First-principles data

According to rev-vdW-DF2//r2SCAN+rVV10, H2 adsorbed on a full inhibitor layer of N,N-dimethylaniline (bound by PhNMe2 → C8H10N* + ½ H2; 2.0 per nm²) on clean W(110) surface (A = 1.48 nm² per cell) (remark: r2SCAN+rVV10 missed its lab check on layers' densities and losses) has a molecular adsorption energy (negative if bound) of -0.07 eV.

According to ωB97M-V//r2SCAN+rVV10, bis(ethylcyclopentadienyl)ruthenium adsorbed on a full inhibitor layer of phenol (bound by phenol + OH* → C6H5O* + H2O; 4.1 per nm²) on a-SiO2 (4.1 OH/nm²) (A = 1.45 nm² per cell) (remark: not checked against measurements; one patch of a glass that a learned potential made; the slab has a lower form) has a molecular adsorption energy (negative if bound) of -1.08 eV.

At the rev-vdW-DF2//r2SCAN+rVV10 level, (ethylcyclopentadienyl)(pyrrolyl)ruthenium adsorbed on a full inhibitor layer of acetic acid (bound by AcOH → C2H3O2* + ½ H2; 5.6 per nm²) on bare TiN(100) (1.78 nm² cell) (remark: not checked against measurements; its electronic state is in doubt) shows a molecular adsorption energy (negative if bound) of -0.46 eV.

At the rev-vdW-DF2//r2SCAN+rVV10 level, (cyclopentadienyl)indium adsorbed on a-HfO2 (6.7 OH/nm²) (A = 1.19 nm² per cell) (remark: not checked against measurements; one patch of a glass that a learned potential made) shows a molecular adsorption energy (negative if bound) of -0.71 eV.

According to r2SCAN+rVV10, tris(acetylacetonato)iridium adsorbed on clean Ru(0001) surface (A = 1.57 nm² per cell) (remark: crowded by its periodic images; the adsorbed molecule has a nearly broken bond) has a molecular adsorption energy (negative if bound) of -4.49 eV.